DFT results

formula; method; remark; result
ε-dititanium nitride; PBEsol + Boltzmann transport; the same calculation in r2SCAN missed its lab check; "electron mean free path at 295 K, as ρλ over the phonon-limited resistivity (along a) 6.16 nm; electron mean free path at 295 K, as ρλ over the phonon-limited resistivity (along c) 6.32 nm; current-weighted electron mean free path at 295 K (along a) 6.57 nm; current-weighted electron mean free path at 295 K (along c) 6.72 nm"
B2 ScRu; RPBE + Boltzmann transport; the same calculation in r2SCAN missed its lab check; "electron mean free path at 295 K, as ρλ over the phonon-limited resistivity 7.52 nm; current-weighted electron mean free path at 295 K 9.03 nm"